Computed values

Formula, Space group, Case, Theory, Remark, Result, measured
hexagonal boron nitride, "P6₃mc, No. 186", -, r²SCAN+rVV10, -, mass per unit volume 3.51 g cm⁻³; E_compound − E_competing phases 30 meV/atom; E_coh 6.93 eV per atom, "BN (cubic (borazon), F-43m): density 3.45 g/cm³ (single crystal); BN (phase not stated): cohesive energy 1299 kJ/mol, or 6.732 eV per atom (heats of formation)"
hexagonal Cr₄C₃N, "P-6m2, No. 187", -, DFT-r2SCAN, -, bulk modulus 370 GPa, -
monoclinic ScPaS₄(100), "C2/m, No. 12", -, r²SCAN+rVV10, -, semilocal electron affinity χ = E_vac − E_C 5.14 eV; IE (semilocal DFT) 6.59 eV, -
Ca2N, R-3m, -, r²SCAN+rVV10, -, total magnetic moment per atom 0.0 Bohr magnetons per atom, -
rhombohedral Ac₂SbAs, "R-3m, No. 166", -, r²SCAN+rVV10, -, bulk modulus 59 GPa, -
monoclinic YHf₄Ta₄N₁₀, "P2/m, No. 10", -, DFT-r2SCAN, -, E_form -1.6 eV per atom, -
Li2MgSiC2, I-42d, -, DFT-r2SCAN, -, mass per unit volume 2.54 g cm⁻³; E_coh 4.14 eV per atom, -
rhombohedral Cd₇Te₆S, "R3m, No. 160", -, "r²SCAN, harmonic", -, "min ω_opt(Γ) (r2SCAN, < 0 if imaginary) 17 cm-1; largest vibrational wavenumber at the Brillouin-zone centre (r2SCAN, LO shift omitted) 269 cm-1; DFT (r2SCAN) frequency of the lowest-lying period-doubling lattice mode (imaginary taken as negative) 9 cm-1; largest-magnitude imaginary frequency in the r2SCAN phonon spectrum (shown as negative, 0 if none) 0 cm-1; ω_max (r2SCAN) 276 cm-1; average phonon frequency (r2SCAN) 107 cm-1", -
LuTi5Pt5AuGe6, R3m, -, DFT-r2SCAN, -, theoretical electronic band gap 0.0 eV, -
orthorhombic ZrWMn(010), "Imma, No. 74", -, DFT-r2SCAN, -, E_vac − E_F 4.3 eV, -
trigonal LiFeIr₃Al, "P3m1, No. 156", -, DFT-r2SCAN, -, cell volume per atom 13 Å³/atom, -
Ag2CdGeO4, I-42m, -, DFT-HSE06, -, theoretical min. direct gap 1.33 eV, -
rhombohedral Li₈Ti₁₂B₃₂F, "R3m, No. 160", -, DFT-r2SCAN, -, theoretical electronic band gap 0.0 eV, -
dolomite calcium magnesium carbonate, "R-3, No. 148", -, DFT-r2SCAN, -, theoretical electronic band gap 5.9 eV, -
tetragonal K₅AgO₂S, "P4/mmm, No. 123", -, DFT-HSE06, -, theoretical min. direct gap 3.00 eV; theoretical energy gap including spin-orbit interaction 2.90 eV, -
Nb2CI2, P-3m1, -, r²SCAN+D4, -, mass per unit volume 6.94 g cm⁻³; E_compound − E_competing phases 122 meV/atom; DOS at E_F 0.19 per eV per atom, -
orthorhombic Ta₂Nb₃O₁₁Cl₂, "Amm2, No. 38", -, r²SCAN+D4, -, mass per unit volume 5.24 g cm⁻³; E_compound − E_competing phases 57 meV/atom; DOS at E_F 0.21 per eV per atom, -
trigonal HfTi₂C₃(10-12), "P-3m1, No. 164", -, DFT-r2SCAN, "on (10−12), N next to Hf, H to C and Hf", dissociation barrier of adsorbed NH₃ (r2SCAN) 0.91 eV; TS energy for NH₃ bond scission calculated with the r2SCAN meta-GGA -0.04 eV, -
orthorhombic Ba₃Ru₂O₉, "Cmcm, No. 63", -, DFT-HSE06, -, theoretical min. direct gap 0.93 eV, -
alpha-quartz-type aluminum phosphate, -, -, r²SCAN+rVV10, -, E_form -2.9 eV per atom, "formation enthalpy -1734 kJ/mol, or -2.995 eV/atom (hexagonal, 298.15 K)"
Hf5Zr4Pt18, F-43m, -, DFT-r2SCAN, -, mass per unit volume 17.38 g cm⁻³; E_compound − E_competing phases 125 meV/atom; E_coh 6.86 eV per atom; DOS at E_F 0.78 per eV per atom, -
orthorhombic BaLu₂O₄, "Cmcm, No. 63", -, DFT-r2SCAN, -, mass per unit volume 8.66 g cm⁻³; E_compound − E_competing phases 45 meV/atom; E_coh 6.64 eV per atom, -
CsPd4Ge2Si, P4/mmm, -, DFT-r2SCAN, -, E_form -0.4 eV per atom, -
MnFe4Ga, P-1, (10-2) surface, DFT-r2SCAN, -, surface energy σ 2.0 J m⁻², -